Relaxed structures from a DFT study of Ti on Ga's site at the As core of the Lomer edge dislocation in GaAs (F-43m)

They can include metastable forms and reference structures, such as a clean host or a free molecule. Learned potentials proposed many of the starting structures, and made any amorphous part.

The defect in the dipole's cell (As280Ga279Ti, charge -1, net moment 2 μB), relaxed in r2SCAN:
560
Lattice="19.9079 -20.1493 -2.0116 19.9108 20.1493 1.9971 0 0 16.0337" pbc="T T T"
Ga 19.958 -17.996 -0.008
As 22.052 -16.559 -0.007
As 18.104 -16.477 0.004
Ga 24.434 -12.282 -0.009
Ga 20.446 -12.242 -0.006
Ga 16.546 -12.142 -0.006
Ga 12.631 -11.981 -0.006
As 26.513 -10.885 -0.01
As 18.533 -10.752 -0.006
As 22.459 -10.806 -0.008
As 10.615 -10.674 -0.004
As 14.639 -10.678 -0.006
Ga 8.63 -6.675 -0.003
Ga 12.597 -6.674 -0.005
Ga 16.498 -6.564 -0.006
Ga 20.371 -6.474 -0.008
Ga 24.386 -6.463 -0.01
Ga 28.479 -6.375 -0.011
Ga 32.577 -6.378 -0.012
As 10.613 -5.362 -0.004
As 6.724 -5.224 -0.003
As 14.503 -5.224 -0.005
As 18.356 -5.037 -0.007
As 22.321 -5.027 -0.008
As 26.363 -4.972 -0.01
As 34.684 -4.978 -0.012
As 30.525 -4.861 -0.011
Ga 9.399 -1.239 -0.004
Ga 11.832 -1.24 -0.004
Ga 5.557 -0.822 -0.002
Ga 15.676 -0.822 -0.007
Ga 1.553 -0.739 -0.001
Ga 19.69 -0.742 -0.007
Ga 23.725 -0.695 -0.009
Ga 37.333 -0.657 -0.014
Ga 27.833 -0.608 -0.01
Ti 33.293 -0.614 -0.01
As 19.544 -19.402 1.993
Ga 18.305 -15.079 2.006
Ga 22.26 -15.138 1.998
As 20.339 -13.659 2.002
As 24.349 -13.736 1.996
As 16.475 -13.518 1.999
Ga 18.532 -9.359 1.998
Ga 22.459 -9.362 1.996
Ga 26.504 -9.394 1.994
Ga 10.614 -9.332 2
Ga 14.627 -9.332 1.998
As 8.604 -8.016 2.001
As 12.623 -8.016 1.999
As 16.578 -7.932 1.999
As 20.472 -7.898 1.997
As 24.468 -7.926 1.995
As 28.511 -7.879 1.993
Ga 10.613 -4.03 2
Ga 6.84 -3.862 2.001
Ga 14.386 -3.863 1.999
Ga 18.161 -3.624 1.997
Ga 22.134 -3.594 1.996
Ga 26.234 -3.511 1.993
Ga 34.791 -3.533 2.014
Ga 30.558 -3.386 2.022
As 8.789 -2.512 2
As 12.438 -2.514 2.001
As 5.115 -2.215 2.002
As 16.11 -2.214 1.997
As 20.049 -2.148 1.996
As 24.061 -2.117 1.994
As 32.782 -2.079 2.03
As 36.969 -2.113 1.98
As 28.235 -2.026 1.992
Ga 8.184 1.909 2.002
Ga 13.049 1.909 1.999
Ga 4.057 2.1 2.005
Ga 17.179 2.098 1.997
Ga 21.191 2.146 1.996
Ga 25.13 2.206 1.993
Ga 35.977 2.236 1.972
Ga 28.784 2.695 1.995
Ga 32.259 2.674 1.959
As 10.617 3.105 2.001
As 6.244 3.468 2.002
As 14.992 3.465 1.999
As 19.096 3.583 1.998
As 23.067 3.637 1.996
As 26.762 3.943 2
As 34.288 3.926 1.991
As 30.53 4.28 1.998
Ga 8.602 7.717 2.001
Ga 12.634 7.717 2
Ga 16.709 7.864 1.998
Ga 20.702 7.899 1.997
Ga 24.594 8.009 1.996
Ga 28.511 8.169 1.993
As 10.617 9.24 2.001
As 14.63 9.262 1.999
As 18.688 9.334 1.998
As 22.608 9.397 1.996
As 26.503 9.471 1.995
Ga 24.639 13.587 1.995
Ga 16.751 13.683 1.998
Ga 20.764 13.677 1.997
As 18.813 15.123 1.998
As 22.78 15.112 1.996
Ga 19.94 -18.005 3.998
As 22.038 -16.565 3.999
As 18.068 -16.508 4
Ga 24.433 -12.283 4
Ga 20.445 -12.242 4.005
Ga 16.544 -12.142 4.002
Ga 12.632 -11.978 4.004
As 26.512 -10.886 3.998
As 18.532 -10.752 4.003
As 22.458 -10.806 4.002
As 10.615 -10.672 4.005
As 14.638 -10.675 4.004
Ga 8.63 -6.674 4.005
Ga 12.597 -6.674 4.003
Ga 16.498 -6.563 4.002
Ga 20.37 -6.474 4.001
Ga 24.384 -6.464 3.999
Ga 28.467 -6.393 4.006
Ga 32.579 -6.391 4.002
As 10.613 -5.362 4.004
As 6.724 -5.223 4.005
As 14.503 -5.224 4.004
As 18.356 -5.036 4.001
As 22.32 -5.027 4
As 26.362 -4.975 3.997
As 34.697 -5 4.008
As 30.512 -4.888 4.01
Ga 9.396 -1.238 4.004
Ga 11.831 -1.238 4.004
Ga 5.546 -0.822 4.006
Ga 15.678 -0.822 4.002
Ga 1.528 -0.741 4.004
Ga 19.694 -0.742 4.001
Ga 23.734 -0.698 3.998
Ga 33.209 -0.652 3.992
Ga 37.3 -0.697 3.983
Ga 27.829 -0.621 3.99
As 7.746 0.528 4.005
As 13.481 0.528 4.002
As 3.671 0.695 4.007
As 17.555 0.694 4.001
As 21.588 0.745 4
As 25.626 0.818 3.998
As 35.418 0.829 3.975
As 29.288 1.347 3.993
As 31.775 1.344 3.985
Ga 10.617 4.631 4.005
Ga 6.403 4.91 4.007
Ga 14.831 4.908 4.003
Ga 18.884 5.007 4.002
Ga 22.851 5.052 4
Ga 26.677 5.311 4.003
Ga 34.371 5.3 3.989
Ga 30.529 5.58 3.998
As 8.582 6.212 4.005
As 12.652 6.21 4.004
As 16.795 6.409 4.003
As 20.813 6.475 4.001
As 24.662 6.635 4.002
As 28.517 6.839 4
As 32.539 6.839 3.998
Ga 10.617 10.745 4.005
Ga 14.64 10.753 4.004
Ga 18.684 10.781 4.002
Ga 22.607 10.791 4
Ga 26.513 10.816 3.999
As 16.676 12.216 4.002
As 24.561 12.217 3.999
As 12.629 12.267 4.004
As 20.666 12.251 4.001
Ga 22.972 16.526 4.001
Ga 18.989 16.562 3.999
As 21.085 18.002 3.998
As 19.544 -19.403 6.006
Ga 18.288 -15.097 6.005
Ga 22.253 -15.143 6.004
As 20.327 -13.67 6.005
As 24.343 -13.739 6.002
As 16.475 -13.518 6.007
Ga 18.53 -9.359 6.006
Ga 22.46 -9.361 6.004
Ga 26.5 -9.4 6.005
Ga 10.614 -9.33 6.009
Ga 14.627 -9.33 6.007
As 8.604 -8.015 6.01
As 12.623 -8.014 6.008
As 16.578 -7.93 6.007
As 20.471 -7.898 6.005
As 24.469 -7.926 6.003
As 28.508 -7.889 6.006
Ga 10.613 -4.03 6.008
Ga 6.84 -3.862 6.009
Ga 14.386 -3.862 6.008
Ga 18.162 -3.624 6.005
Ga 22.136 -3.595 6.004
Ga 26.23 -3.519 6.001
Ga 34.822 -3.527 6.001
Ga 30.532 -3.375 6
As 8.789 -2.512 6.008
As 12.438 -2.513 6.009
As 5.115 -2.214 6.011
As 16.111 -2.214 6.006
As 20.051 -2.148 6.005
As 24.064 -2.117 6.003
As 36.981 -2.116 5.995
As 28.231 -2.024 6
As 32.823 -2.028 6.012
Ga 8.178 1.908 6.01
Ga 13.049 1.909 6.007
Ga 4.046 2.098 6.011
Ga 17.181 2.097 6.005
Ga 21.195 2.145 6.004
Ga 25.134 2.204 6.002
Ga 35.917 2.199 5.985
Ga 28.798 2.679 5.998
Ga 32.262 2.675 5.991
As 10.615 3.104 6.008
As 6.236 3.466 6.01
As 14.993 3.464 6.007
As 19.099 3.582 6.005
As 23.071 3.636 6.004
As 26.774 3.932 6.003
As 34.282 3.933 5.999
As 30.531 4.277 6.001
Ga 8.601 7.716 6.01
Ga 12.633 7.715 6.008
Ga 16.71 7.862 6.007
Ga 20.702 7.898 6.005
Ga 24.594 8.01 6.005
Ga 28.51 8.172 6.003
As 10.617 9.237 6.008
As 14.63 9.26 6.007
As 18.688 9.333 6.006
As 22.607 9.398 6.005
As 26.502 9.472 6.004
Ga 24.64 13.587 6.003
Ga 16.765 13.668 6.014
Ga 20.766 13.677 6.005
As 18.816 15.123 6.004
As 22.782 15.112 6.005
Ga 19.94 -18.005 8.013
As 22.038 -16.565 8.009
As 18.068 -16.508 8.011
Ga 24.43 -12.286 8.006
Ga 20.444 -12.243 8.005
Ga 16.544 -12.142 8.012
Ga 12.632 -11.978 8.012
As 26.509 -10.892 8.006
As 18.531 -10.753 8.01
As 22.457 -10.807 8.006
As 10.615 -10.673 8.012
As 14.638 -10.675 8.01
Ga 8.63 -6.674 8.014
Ga 12.597 -6.674 8.012
Ga 16.498 -6.562 8.011
Ga 20.371 -6.474 8.009
Ga 24.384 -6.466 8.007
Ga 28.47 -6.386 8.006
Ga 32.581 -6.387 8.005
As 10.613 -5.362 8.013
As 6.724 -5.223 8.014
As 14.503 -5.223 8.012
As 18.356 -5.036 8.01
As 22.322 -5.026 8.008
As 26.362 -4.975 8.007
As 34.691 -4.984 8.005
As 30.524 -4.866 8.006
Ga 9.395 -1.238 8.013
Ga 11.831 -1.238 8.013
Ga 5.545 -0.822 8.015
Ga 15.679 -0.822 8.01
Ga 1.528 -0.742 8.016
Ga 19.695 -0.743 8.009
Ga 23.735 -0.699 8.008
Ga 37.309 -0.702 8.004
Ga 27.83 -0.624 8.007
Ga 33.229 -0.627 8.004
As 7.744 0.528 8.014
As 13.481 0.528 8.011
As 3.669 0.694 8.016
As 17.556 0.694 8.009
As 21.589 0.744 8.009
As 25.628 0.817 8.008
As 35.423 0.822 8.003
As 29.288 1.344 8.006
As 31.775 1.347 8.005
Ga 10.616 4.63 8.012
Ga 6.399 4.908 8.014
Ga 14.831 4.906 8.011
Ga 18.886 5.005 8.009
Ga 22.854 5.051 8.008
Ga 26.683 5.304 8.007
Ga 34.372 5.301 8.005
Ga 30.529 5.575 8.005
As 8.58 6.209 8.013
As 12.651 6.208 8.011
As 16.796 6.407 8.01
As 20.816 6.473 8.009
As 24.667 6.63 8.007
As 28.519 6.836 8.006
As 32.537 6.838 8.005
Ga 10.617 10.739 8.015
Ga 14.642 10.747 8.014
Ga 18.689 10.775 8.013
Ga 22.607 10.793 8.008
Ga 26.512 10.818 8.007
As 16.68 12.208 8.016
As 24.561 12.218 8.008
As 12.63 12.26 8.015
As 20.666 12.251 8.009
Ga 22.973 16.526 8.008
Ga 18.999 16.555 8.008
As 21.084 18.002 8.007
As 19.544 -19.402 10.018
Ga 18.304 -15.08 10.005
Ga 22.259 -15.139 10.011
As 20.338 -13.66 10.008
As 24.348 -13.737 10.011
As 16.475 -13.518 10.014
Ga 18.531 -9.359 10.014
Ga 22.459 -9.363 10.011
Ga 26.499 -9.401 10.008
Ga 10.615 -9.332 10.017
Ga 14.626 -9.333 10.016
As 8.605 -8.017 10.018
As 12.623 -8.016 10.016
As 16.578 -7.932 10.015
As 20.472 -7.898 10.013
As 24.467 -7.928 10.011
As 28.507 -7.89 10.006
Ga 10.613 -4.03 10.017
Ga 6.84 -3.862 10.018
Ga 14.386 -3.862 10.016
Ga 18.162 -3.624 10.014
Ga 22.136 -3.595 10.013
Ga 26.23 -3.519 10.013
Ga 34.822 -3.527 10.01
Ga 30.533 -3.375 10.011
As 8.789 -2.512 10.017
As 12.438 -2.513 10.017
As 5.115 -2.214 10.02
As 16.111 -2.214 10.015
As 20.051 -2.148 10.014
As 24.064 -2.117 10.013
As 36.981 -2.116 10.012
As 28.231 -2.024 10.014
As 32.824 -2.028 9.996
Ga 8.178 1.908 10.019
Ga 13.049 1.909 10.015
Ga 4.046 2.098 10.021
Ga 17.181 2.097 10.014
Ga 21.195 2.145 10.013
Ga 25.134 2.204 10.014
Ga 35.917 2.198 10.021
Ga 28.798 2.679 10.014
Ga 32.262 2.675 10.019
As 10.615 3.104 10.017
As 6.236 3.466 10.018
As 14.993 3.464 10.015
As 19.099 3.582 10.014
As 23.071 3.636 10.013
As 26.774 3.932 10.011
As 34.282 3.933 10.011
As 30.531 4.277 10.01
Ga 8.6 7.713 10.017
Ga 12.634 7.712 10.016
Ga 16.711 7.86 10.015
Ga 20.705 7.895 10.013
Ga 24.594 8.01 10.01
Ga 28.511 8.172 10.01
As 10.616 9.233 10.017
As 14.631 9.255 10.016
As 18.691 9.328 10.015
As 22.608 9.397 10.011
As 26.502 9.472 10.01
Ga 24.639 13.588 10.012
Ga 16.762 13.675 10.016
Ga 20.767 13.675 10.014
As 18.817 15.123 10.014
As 22.781 15.113 10.013
Ga 19.957 -17.996 12.018
As 22.052 -16.56 12.016
As 18.103 -16.479 12.007
Ga 24.434 -12.283 12.015
Ga 20.446 -12.242 12.016
Ga 16.546 -12.143 12.019
Ga 12.631 -11.981 12.022
As 26.512 -10.886 12.015
As 18.533 -10.752 12.018
As 22.459 -10.806 12.015
As 10.615 -10.674 12.021
As 14.638 -10.678 12.019
Ga 8.63 -6.675 12.022
Ga 12.597 -6.675 12.02
Ga 16.498 -6.564 12.019
Ga 20.37 -6.475 12.017
Ga 24.384 -6.465 12.015
Ga 28.466 -6.393 12.006
Ga 32.579 -6.391 12.008
As 10.613 -5.362 12.021
As 6.725 -5.224 12.022
As 14.503 -5.224 12.02
As 18.356 -5.037 12.018
As 22.32 -5.027 12.017
As 26.361 -4.976 12.017
As 34.697 -5 12.002
As 30.512 -4.888 12.001
Ga 9.395 -1.238 12.021
Ga 11.831 -1.238 12.022
Ga 5.546 -0.822 12.024
Ga 15.678 -0.822 12.019
Ga 1.528 -0.741 12.028
Ga 19.694 -0.742 12.018
Ga 23.734 -0.698 12.018
Ga 33.208 -0.653 12.016
Ga 37.301 -0.697 12.024
Ga 27.829 -0.622 12.024
As 7.745 0.528 12.023
As 13.481 0.528 12.02
As 3.671 0.695 12.026
As 17.555 0.694 12.018
As 21.588 0.745 12.018
As 25.626 0.818 12.019
As 35.418 0.828 12.031
As 29.288 1.347 12.019
As 31.775 1.344 12.025
Ga 10.617 4.63 12.021
Ga 6.403 4.909 12.022
Ga 14.831 4.907 12.02
Ga 18.885 5.006 12.018
Ga 22.852 5.052 12.018
Ga 26.677 5.311 12.011
Ga 34.371 5.299 12.021
Ga 30.529 5.58 12.013
As 8.582 6.21 12.022
As 12.652 6.208 12.021
As 16.795 6.408 12.02
As 20.814 6.474 12.018
As 24.662 6.635 12.013
As 28.517 6.839 12.013
As 32.539 6.839 12.012
Ga 10.617 10.739 12.019
Ga 14.642 10.747 12.018
Ga 18.689 10.775 12.017
Ga 22.608 10.791 12.016
Ga 26.513 10.816 12.015
As 16.68 12.208 12.015
As 20.667 12.25 12.018
As 24.562 12.217 12.015
As 12.63 12.26 12.018
Ga 22.973 16.526 12.018
Ga 19 16.555 12.021
As 21.085 18.002 12.019
As 19.583 -19.397 14.022
Ga 18.306 -15.08 14.022
Ga 22.263 -15.137 14.021
As 20.34 -13.66 14.022
As 24.351 -13.735 14.02
As 16.478 -13.517 14.024
Ga 18.532 -9.36 14.023
Ga 22.46 -9.362 14.021
Ga 26.504 -9.394 14.02
Ga 10.614 -9.332 14.025
Ga 14.627 -9.334 14.024
As 8.604 -8.017 14.026
As 12.623 -8.017 14.024
As 16.578 -7.932 14.023
As 20.472 -7.898 14.022
As 24.468 -7.926 14.02
As 28.511 -7.88 14.019
Ga 10.613 -4.03 14.025
Ga 6.84 -3.862 14.026
Ga 14.386 -3.863 14.024
Ga 18.161 -3.624 14.022
Ga 22.134 -3.594 14.021
Ga 26.234 -3.511 14.02
Ga 34.787 -3.531 13.996
Ga 30.557 -3.388 13.989
As 8.789 -2.512 14.025
As 12.438 -2.514 14.025
As 5.115 -2.215 14.029
As 16.11 -2.214 14.023
As 20.049 -2.148 14.022
As 24.061 -2.117 14.022
As 32.78 -2.076 13.981
As 36.969 -2.114 14.027
As 28.235 -2.026 14.022
Ga 8.183 1.909 14.027
Ga 13.049 1.909 14.024
Ga 4.057 2.1 14.028
Ga 17.179 2.097 14.022
Ga 21.191 2.146 14.022
Ga 25.13 2.206 14.024
Ga 35.975 2.234 14.034
Ga 28.785 2.696 14.017
As 10.617 3.104 14.025
As 6.243 3.468 14.027
As 14.992 3.465 14.024
As 19.096 3.583 14.023
As 23.067 3.637 14.022
As 26.762 3.943 14.014
As 34.288 3.926 14.019
As 30.53 4.281 14.013
Ga 8.601 7.716 14.026
Ga 12.634 7.715 14.025
Ga 16.71 7.863 14.023
Ga 20.702 7.898 14.022
Ga 24.594 8.009 14.02
Ga 28.511 8.169 14.019
As 10.617 9.238 14.026
As 14.63 9.26 14.025
As 18.688 9.333 14.024
As 22.608 9.397 14.02
As 26.503 9.471 14.02
Ga 24.64 13.586 14.02
Ga 16.766 13.668 14.017
Ga 20.767 13.676 14.023
As 18.817 15.122 14.025
As 22.782 15.111 14.021
Ga 32.259 2.674 14.051
As 7.753 0.529 16.031
As 13.48 0.528 16.028
As 3.688 0.697 16.033
As 17.552 0.694 16.026
As 21.581 0.746 16.026
As 25.617 0.815 16.025
As 35.498 0.893 16.021
As 31.738 1.314 16.022
As 29.252 1.378 16.023
Ga 10.617 4.631 16.03
Ga 6.405 4.91 16.031
Ga 14.831 4.908 16.028
Ga 18.884 5.007 16.027
Ga 22.851 5.053 16.026
Ga 26.678 5.309 16.024
Ga 34.376 5.299 16.022
Ga 30.529 5.572 16.022
As 8.584 6.212 16.031
As 12.652 6.21 16.029
As 16.794 6.409 16.028
As 20.813 6.475 16.027
As 24.663 6.633 16.024
As 28.519 6.836 16.023
As 32.539 6.835 16.022
Ga 10.618 10.745 16.029
Ga 14.64 10.753 16.028
Ga 18.685 10.781 16.028
Ga 22.608 10.791 16.025
Ga 26.513 10.816 16.024
As 16.676 12.216 16.029
As 24.561 12.217 16.024
As 12.629 12.267 16.03
As 20.667 12.25 16.027
Ga 22.972 16.526 16.026
Ga 18.988 16.562 16.03
As 21.085 18.002 16.029
